Simulation summary

* C34H32N4O8Zn2 (P-1): r²SCAN+rVV10 bulk over shear modulus 2.13, longitudinal sound speed 3.94 km/s, transverse sound speed 2.11 km/s, mean sound speed 2.36 km/s, Debye temperature 336 K, minimum lattice thermal conductivity 1.0 W/(m K)